Task: estimate the RPBE result for diffusion of Al through the fcc Rh lattice (remark: the same calculation in r2SCAN missed its lab check).
Answer: activation energy including any defect formation 3.21 eV

Task: estimate the r²SCAN result for volume diffusion of germanium in ruthenium (remark: this method missed its lab check).
Answer: activation energy including any defect formation 4.45 eV